Simulation summary

HSE06-D3(BJ)//r2SCAN+rVV10 run on α-cristobalite SiO2(101) with 4.9 single Si-OH groups per nm², reaction O-V(NMe2)3* + H2O → O-V(NMe2)2(OH)* + HNMe2 (co-reactant's ligand exchange; following O-H* + V(NMe2)4 → O-V(NMe2)3* + HNMe2; the grafted V is bonded to one O of the surface), 1.63 nm² slab cell (remark: not checked against measurements; the reference surface isn't in its lowest form; the reference surface relaxed to a lower form) finished: adsorption energy before reaction (negative if bound) = -0.53 eV, reaction energy (from the separated reactants to the separated products) = -0.14 eV, reaction energy (from the separated reactants to the separated products, at the best site found) = -0.39 eV, reaction energy (from the separated reactants to the adsorbed products, before desorption) = -0.74 eV, desorption energy of the gaseous product = 0.61 eV